DFT results

2H-MoSe2 (P63/mmc) substitutionally doped with nitrogen to 5.0×10²⁰ cm⁻³ (1.56% of the selenium sites), bulk layered crystal, periodic array of neutral dopants, at the undoped r2SCAN+rVV10 lattice, no spin-orbit coupling | LAK on r²SCAN+rVV10 geometries (remark: not checked against measurements; its carriers are neither clearly free nor bound) | energy separation of filled and empty bands in the doped crystal at the calculated k-points 0.037 eV
Ge (Fd-3m) with C on 1.85% of the Ge sites (8.1×10²⁰ cm⁻³), periodic array of neutral dopants, at the undoped r2SCAN lattice, no spin-orbit coupling, conduction band edge taken at L | HSE06 on r²SCAN geometries (remark: not checked against measurements; other states lie between the host-like edges; the doped cell is a semimetal) | energy separation of filled and empty bands in the doped crystal at the calculated k-points 0.000 eV